Calculated properties

Formula; Space group; Functional; Remark; β (conventional cell) [deg]
LiC2S2; C2/m; DFT-HSE06; doubtful: two programs disagree under PBEsol; 101.7